Within HSE06 hybrid DFT, CaTiP2O8 (C2/m) (+2.4% biaxial strain in the (100) plane) is found to have a theoretical E_g (direct) of 4.055 eV and a 50th-percentile optical transition energy of 11.32 eV.